Computed values

Formula & Space group & System & Method & Remark & E$_{rel}$ (q = +2, from the q = +1 geometry) [eV] & Electron–phonon coupling strength (Huang–Rhys factor) in charge state +2, from the geometry of charge state +1 \\
\hline
monoclinic hafnia & P2$_{1}$/c & aluminum substituting for hafnium neighboring aluminum substituting for hafnium, M$_{tot}$ = 2 μ_B at q = +2, M$_{tot}$ = 1 μ_B at q = +1 & HSE & the same atoms are lower as another defect; from an extrapolated curve; such values missed their lab check & 1.28 & 37 \\